Calculated properties

pristine In–O bond near the a-SiO<sub>2</sub>/a-InGaZnO<sub>4</sub> interface (structural model 2), 0.4 Å into the amorphous SiO2 from interface 1, total charge 0, reaction: In-O + HF → In-F + H-O
functional: r²SCAN + harmonic transition-state theory
remark: one path at one site in one model; the bonds that change differ from those named; only H's modes are counted, with one too many at the saddle; no tunnelling; not checked against measurements
H/D KIE for the forward step at 125 °C: 0.9
H/D KIE for the forward step at 400 °C: 1.0

O vacancy near the monoclinic-ZrO<sub>2</sub>(001)/amorphous-SiO<sub>2</sub> interface, 0.7 Å into the monoclinic ZrO2 from interface 1, total charge +1, reaction: H in the O vacancy → the vacancy + H on a nearby anion
functional: r²SCAN + harmonic transition-state theory
remark: one path at one site in one model; a doubtful saddle; no saddle lies above both ends; only H's modes are counted; no tunnelling; not checked against measurements
H/D KIE for the forward step at 125 °C: 0.8
H/D KIE for the forward step at 400 °C: 0.9

an N dangling bond (backed by three Ga) near the interface of Al2O3 on GaN(0001), 1.1 Å into the GaN from interface 2, the N face, (000-1), of GaN against Al2O3, total charge +1, reaction: among the atoms of N-H + H on an anion, a step that breaks N-H, Al-O, Al-O, Al-O and O-H and forms N-H, Al-O, O-Al, Al-O and O-H
functional: r²SCAN + harmonic transition-state theory
remark: one path at one site in one model; a more direct path may be much lower; only H's modes are counted; no tunnelling; not checked against measurements
H/D KIE for the forward step at 125 °C: 4.3
H/D KIE for the forward step at 400 °C: 2.6
hydrogen/deuterium rate ratio of the back reaction at 125 °C: 3.9
hydrogen/deuterium rate ratio of the back reaction at 400 °C: 2.3

Si dangling bond with one Ge, one O and one Si neighbour near the interface of HfO<sub>2</sub>/SiO<sub>2</sub> on (001)-oriented Si<sub>0.75</sub>Ge<sub>0.25</sub> strained to Si, 0.6 Å into the Si0.75Ge0.25 from interface 1, the upper (001) face of Si0.75Ge0.25 against SiO2, total charge 0, reaction: Si• + HF → Si-F + H
functional: r²SCAN + harmonic transition-state theory
remark: one path at one site in one model; the released atom ends up bonded, not free; the reactants have a lower arrangement; only H's modes are counted, with one too many at the saddle; no tunnelling; not checked against measurements
H/D KIE for the forward step at 125 °C: 2.7
H/D KIE for the forward step at 400 °C: 1.7

an In dangling bond (backed by two P and one O) near the interface of Al2O3 on In-terminated InP(001), 0.5 Å into the InP from interface 1, the upper cation-terminated (001) face of InP against Al2O3, total charge 0, reaction: In• + H2 → In-H + H
functional: r²SCAN + harmonic transition-state theory
remark: one path at one site in one model; the released atom ends up bonded, not free; only H's modes are counted; no tunnelling; not checked against measurements
H/D KIE for the forward step at 125 °C: 3.9
H/D KIE for the forward step at 400 °C: 2.7

•N=Si2 center near the Si<sub>3</sub>N<sub>4</sub> interface with polar Al<sub>0.25</sub>Ga<sub>0.75</sub>N surfaces, 5.2 Å into the amorphous Si3N4 from interface 1, the metal face, (0001), of Al0.25Ga0.75N against Si3N4, total charge 0, reaction: N• + H2 → N-H + H
functional: r²SCAN + harmonic transition-state theory
remark: one path at one site in one model; only H's modes are counted; no tunnelling; not checked against measurements
H/D KIE for the forward step at 125 °C: 3.4
H/D KIE for the forward step at 400 °C: 2.4
hydrogen/deuterium rate ratio of the back reaction at 125 °C: 2.5
hydrogen/deuterium rate ratio of the back reaction at 400 °C: 1.9

threefold-coordinated C atom with one dangling bond and three Si neighbours, near the interface between Al<sub>2</sub>O<sub>3</sub> and 4H-SiC(0001), 0.9 Å into the 4H-SiC from interface 2, the C face, (000-1), of 4H-SiC against Al2O3, total charge +1, reaction: among the atoms of C-H + H in a bond of the channel, a step that breaks C-Si, C-H and Al-H and forms C-H and C-Al
functional: r²SCAN + harmonic transition-state theory
remark: one path at one site in one model; a more direct path may be much lower; the reactants have a lower arrangement; only H's modes are counted; no tunnelling; the same calculation in HSE06 missed its lab check
H/D KIE for the forward step at 125 °C: 3.5
H/D KIE for the forward step at 400 °C: 2.2

Si dangling bond back-bonded to two N and one O near the Si<sub>4</sub>O<sub>5</sub>N<sub>2</sub>/Si(001) interface, 1.9 Å into the amorphous Si4O5N2 from interface 1, total charge 0, reaction: Si-H → bare Si + H on a nearby anion
functional: r²SCAN + harmonic transition-state theory
remark: one path at one site in one model; only H's modes are counted; no tunnelling; not checked against measurements
H/D KIE for the forward step at 125 °C: 2.4
H/D KIE for the forward step at 400 °C: 1.8
hydrogen/deuterium rate ratio of the back reaction at 125 °C: 4.1
hydrogen/deuterium rate ratio of the back reaction at 400 °C: 2.5

Si3≡Si• dangling bond near the Si<sub>2</sub>N<sub>2</sub>O/Si(001) interface, 1.0 Å into the Si from interface 2, total charge 0, reaction: Si• + HF → Si-F + H
functional: r²SCAN + harmonic transition-state theory
remark: one path at one site in one model; a route with other bond changes is lower; the released atom ends up bonded, not free; only H's modes are counted; no tunnelling; not checked against measurements
H/D KIE for the forward step at 125 °C: 4.3
H/D KIE for the forward step at 400 °C: 2.4
hydrogen/deuterium rate ratio of the back reaction at 125 °C: 2.6
hydrogen/deuterium rate ratio of the back reaction at 400 °C: 1.9

silicon dangling bond back-bonded to three oxygen atoms near the interface of SiO<sub>2</sub> with Si<sub>0.5</sub>Ge<sub>0.5</sub>(001) coherently strained to Si, 3.6 Å into the amorphous SiO2 from interface 2, total charge +1, reaction: Si-H + H on an anion → bare Si + H2
functional: r²SCAN + harmonic transition-state theory
remark: one path at one site in one model; only H's modes are counted; no tunnelling; the same calculation in HSE06 missed its lab check
H/D KIE for the forward step at 125 °C: 4.2
H/D KIE for the forward step at 400 °C: 2.5
hydrogen/deuterium rate ratio of the back reaction at 125 °C: 1.7
hydrogen/deuterium rate ratio of the back reaction at 400 °C: 1.8

As dangling bond with one As, one Ga and one In back-bond near the Al<sub>2</sub>O<sub>3</sub>/As-terminated In<sub>0.5</sub>Ga<sub>0.5</sub>As(001) interface, 1.4 Å into the In0.5Ga0.5As from interface 2, the lower As-terminated (001) face of In0.5Ga0.5As against Al2O3, total charge +1, reaction: As-H + H on an anion → bare As + H2
functional: r²SCAN + harmonic transition-state theory
remark: one path at one site in one model; the bonds that change differ from those named; only H's modes are counted; no tunnelling; not checked against measurements
H/D KIE for the forward step at 125 °C: 3.7
H/D KIE for the forward step at 400 °C: 2.3

an O vacancy near the interface of HfO2/SiO2 on Si(001), 0.3 Å into the Si from interface 1, the upper (001) face of Si against SiO2, total charge 0, reaction: Si-Si + H2 → Si-H + H-Si
functional: r²SCAN + harmonic transition-state theory
remark: one path at one site in one model; only H's modes are counted; no tunnelling; not checked against measurements
H/D KIE for the forward step at 125 °C: 2.7
H/D KIE for the forward step at 400 °C: 2.2
hydrogen/deuterium rate ratio of the back reaction at 125 °C: 2.5
hydrogen/deuterium rate ratio of the back reaction at 400 °C: 1.9

non-defect Ga-O bond near the interface of a-InGa<sub>3</sub>Zn<sub>2</sub>O<sub>8</sub> covered by a-Al<sub>2</sub>O<sub>3</sub>, 0.9 Å into the amorphous InGa3Zn2O8 from interface 2, total charge 0, reaction: Ga-O + H2O → Ga-OH + H-O
functional: r²SCAN + harmonic transition-state theory
remark: one path at one site in one model; the reactants have a lower arrangement; only H's modes are counted, with one too many at the saddle; no tunnelling; not checked against measurements
H/D KIE for the forward step at 125 °C: 1.3
H/D KIE for the forward step at 400 °C: 1.1

non-defect Si-O bond near the interface of a-SiO<sub>2</sub> covered by a-HfO<sub>2</sub>, 1.3 Å into the amorphous SiO2 from interface 1, total charge 0, reaction: Si-O + a free H atom → Si• + H-O
functional: r²SCAN + harmonic transition-state theory
remark: one path at one site in one model; the bonds that change differ from those named; the path may cross electronic states; an end point may not be fully relaxed; more than one step, with one saddle converged; only H's modes are counted; no tunnelling; not checked against measurements
H/D KIE for the forward step at 125 °C: 1.1
H/D KIE for the forward step at 400 °C: 1.3

an O vacancy near the interface of amorphous Al2O3 on bixbyite In2O3(001), 1.9 Å into the amorphous Al2O3 from interface 1, total charge +2, reaction: H in the O vacancy + H on a nearby anion → the vacancy + H2
functional: r²SCAN + harmonic transition-state theory
remark: one path at one site in one model; only H's modes are counted; no tunnelling; not checked against measurements
H/D KIE for the forward step at 125 °C: 3.9
H/D KIE for the forward step at 400 °C: 2.5
hydrogen/deuterium rate ratio of the back reaction at 125 °C: 2.5
hydrogen/deuterium rate ratio of the back reaction at 400 °C: 2.2

C dangling bond (three Si back bonds) near the interface of SiO<sub>2</sub> with the polar faces of 4H-SiC, 0.8 Å into the 4H-SiC from interface 2, the C face, (000-1), of 4H-SiC against SiO2, total charge 0, reaction: C• + NH3 → C-NH2 + H
functional: r²SCAN + harmonic transition-state theory
remark: one path at one site in one model; only H's modes are counted; no tunnelling; not checked against measurements
H/D KIE for the forward step at 125 °C: 8.8
H/D KIE for the forward step at 400 °C: 3.4
hydrogen/deuterium rate ratio of the back reaction at 125 °C: 1.2
hydrogen/deuterium rate ratio of the back reaction at 400 °C: 1.3